Computed values

With PBEsol, we obtain for a neutral Pt antisite on the Al site in Al3PtTa2 (space group R-3m, #166) (24-site supercell) a N(E) within ~0.4 eV of EF of 0.547 states/eV per atom.

Calculations on SnHfCd2O6 (space group P2_1/c, #14) with r²SCAN yield an enthalpy of formation of -2.26 eV per atom.

With r²SCAN, we obtain for a neutral In antisite on the Au site in InAuO2 (space group R-3m, #166) (28-site supercell) a N(E) within ~0.4 eV of EF of 0.055 states/eV per atom.

With r2SCAN+D3(BJ)-ATM, we obtain for a (001) slab of VMg4O5 (space group I4/m, #87) (8.5 Å thick layer) (remark: not the ground state) a net spin moment of 0.30 μ_B/atom.

Calculations on a Sb atom occupying a Ge lattice site (8-fold site) in Pd4ScCa2Ge3 (space group P-4m2, #115) (dopant: Sb, 16.7%) with r²SCAN (remark: doubtful: the k-mesh, or the interpolation on it, may be too coarse) yield an a of 4.206 Å, a lattice parameter c of 11.11 Å and a mean distance between the dopant and its 8 nearest neighbours of 2.874 Å.

With HSE06, we obtain for a neutral F vacancy in VOF (space group P41212) (24-atom cell) a calculated largest spacing between adjacent energy levels near the Fermi level of 1.395 eV, a calculated gap between the highest occupied and lowest unoccupied levels of 1.395 eV, a M_tot per cell of 17 μB and a max. atomic spin moment ms of 1.758 μB.

Calculations on Zn2Zr4O (space group P-1, #2) with PBEsol yield a N(E) within ~0.4 eV of EF of 0.805 states/eV per atom.

Calculations on a Ge atom occupying an As lattice site (site 2 of 4) in In3B2As4Sb (space group P1, #1) (1 out of 16) with PET-OMat-S (machine-learned potential) yield a substitution energy E_sub of 0.89 eV.

With PBEsol, we obtain for the (11-20) surface of KTbS2 (space group R-3m) (4.0 Å film) a net spin moment of 1.50 μ_B/atom.

With N12, we obtain for a (0001) slab of MoTa2Ti6 (space group P-3, #147) (5.6 Å thick layer) an E_vac − EF of 3.05 eV.

With HSE06, we obtain for Na8SbSe7 (space group Cm, #8) (well-separated dopants) a calculated gap between the highest occupied and lowest unoccupied levels of 0.041 eV.

With HSE06, we obtain for a neutral vacancy on the In sublattice (site 4 of 4) in Ga2In4P3Sb3 (space group P1, #1) (36-site supercell) a N(E) within ~0.4 eV of EF of 0.191 states/eV per atom.

With HSE06, we obtain for the (010) surface of Sn2Ge3Te5 (space group Cm) (8.5 Å film) an electron affinity of 3.86 eV.

Calculations on Ag10AuPt (space group Cm, #8) with vdW-DF yield a N(E) within ~0.4 eV of EF of 0.275 states/eV per atom.

With HSE06, we obtain for a thin (010)-oriented layer of CuAl2 (t_film ≈ 8 Å, surface ∥ parent {110}_cubic, outermost Cu → Co) (remark: doubtful) a N(E) within ~0.2 eV of EF of 0.331 states/eV per atom.

With PBEsol, we obtain for NiPdPtFe (space group I-4m2, #119) a net spin moment of 1.07 μ_B/atom.

Calculations on InGa2P3 (space group Pmn21) with r²SCAN yield a calculated largest spacing between adjacent energy levels near the Fermi level of 1.610 eV and a calculated gap between the highest occupied and lowest unoccupied levels of 1.610 eV.

Calculations on ordered Mg2Si0.25Ge0.75 (space group Pm-3m, #221) with r²SCAN yield a calculated largest spacing between adjacent energy levels near the Fermi level of 0.370 eV and a calculated gap between the highest occupied and lowest unoccupied levels of 0.370 eV.

With r²SCAN, we obtain for an As atom occupying a Zn lattice site in ZnO (zinc monoxide) (space group F-43m, #216) (1 out of 16) an a of 4.592 Å, a mean distance between the dopant and its 4 nearest neighbours of 2.002 Å and a change in average atomic volume of 1.891 %.

Calculations on V6Ni6O19Cl2 (space group P1, #1) (near pair) with PET-OMat-S (machine-learned potential) (remark: doubtful: the cells may differ in a second way, such as a distortion that only some of them made, so their differences needn't come from the stated change) yield a pair interaction energy E_int (negative values indicate attraction) of -0.307 eV.

With HSE06, we obtain for the (10-11) surface of Mo6Cr7 (space group R-3m) (8.2 Å film) a N(E) within ~0.2 eV of EF of 0.653 states/eV per atom.

With HSE12, we obtain for a (010) slab of Cr2FeSe4 (space group C2/m, #12) (3.6 Å thick layer) a max. atomic spin moment ms of 3.570 μB.

Calculations on Cl substituting for O in Sr3AlO (space group Pm-3m) (1 in 8) with TASK yield a N(E) within ~0.4 eV of EF of 0.561 states/eV per atom.

With rev-vdW-DF2, we obtain for a neutral vacancy on the Ru sublattice in NiRu2Y3 (space group P4/mmm, #123) (24-atom host supercell, chemical potentials taken from the elemental phases) (remark: doubtful: it includes the strain energy of another functional's geometry) a formation energy of 0.66 eV.